First-principles data

r2SCAN+rVV10 gives K3GaTe3 (P21/c) a distance to the next valence band of 0.00 eV.

r2SCAN+rVV10 gives Rb2Ag2SnCl6 (C2/m, #12) an energy above hull of 141 meV/atom, a cohesive energy of 3.12 eV/atom, a density of 3.64 g/cm³ and a formation energy with spin-orbit coupling of -1.355 eV/atom.

r2SCAN+rVV10 predicts that C12H8Br2GeN2 (C2/c, #15) has a distance to the next valence band of 0.05 eV.

r²SCAN predicts that SrZrPd2 (P4/mmm, #123) has a field gradient Vzz (Sr) of -9.36 ×10²¹ V/m², a field gradient's asymmetry (Sr) of 0.00, a quadrupole coupling size (Sr) of 69.0 MHz, a highest NQR line (Sr) of 11.5 MHz, a field gradient Vzz (Zr) of 6.13 ×10²¹ V/m² and a field gradient's asymmetry (Zr) of 0.00.

r2SCAN+U gives BaCr2(SeO3)4 (P-1, #2) a mean electron effective mass of 2.20 electron masses.

r2SCAN+rVV10 gives TlCaI3 (Cmcm, #63) a mean electron effective mass of 0.56 electron masses.

r²SCAN gives Y2IrZn (Fm-3m, #225) a wavelength (dip in reflectance) of 610 nm and a reflectance (dip in reflectance) of 29 %.

r2SCAN+rVV10 predicts that Pb7TeBr12 (R-3) has a volume of 38.0 Å³ per atom.